First-principles data

The (11-20) surface of InGaMgO4 [R3m] (6.7 Å film) was studied in DFT (PBEsol), where its mean distance to the nearest neighbour equals 1.949 Å, its distance between the film's outermost nuclei equals 5.277 Å and its shortest distance between two atoms equals 1.850 Å.
A freestanding sheet of GeS<sub>2</sub> [#137] (2 layers) was studied in PBE+D3(BJ), where its calculated band gap equals 1.27 eV. When bulk GeS2 (phase not stated) is measured, the band gap is 3.4 eV.
Within DFT (LDA), a freestanding sheet of WMoSe<sub>3</sub>Te [#10] (2 layers) is found to have an electron affinity of 4.33 eV.
Within DFT (PBEsol), RbAgHfTe<sub>3</sub>(010) surface [#11] (12.5 Å film) is found to have a surface energy of 0.34 J/m2.
MgVPO6 [Cm] was studied in DFT (r2SCAN), where its energy of formation equals -2.50 eV/atom.
A (10-10) surface slab of AlAs (about 14 Å thick) was studied in DFT (LDA), where its ionization energy equals 5.50 eV.
A freestanding sheet of PtS<sub>2</sub> [#164] (2 layers) was studied in r²SCAN+rVV10, where its ionization energy equals 5.77 eV.
Within RPBE, L10 NiFe [P4/mmm] (remark: doubtful: it includes the strain energy of another functional's geometry) is found to have an energy of formation of -0.03 eV/atom.
Within DFT (PBEsol), the Mn<sub>As</sub> (q = 0) defect in LiMnAs [#129] (24-atom cell) is found to have a mean outward shift of the defect site's first shell of neighbours of -0.066 Å and a largest shift of a host atom of 0.085 Å.
Within r²SCAN+D3(BJ), the (101) surface of Na2Au [I4/mcm] (11.2 Å film) is found to have a work function of 2.72 eV.
The S<sub>Cu</sub> (q = 0) defect in CuGaS<sub>2</sub> [#123] (32-atom cell) was studied in DFT (r2SCAN), where its density of states within about 0.4 eV of the Fermi level equals 0.311 states/eV per atom.
Within PET-OMat-S (machine-learned potential), CrFe<sub>2</sub>(001) surface [#69] (5.9 Å film) (remark: not the ground state) is found to have a surface energy of 2.55 J/m2.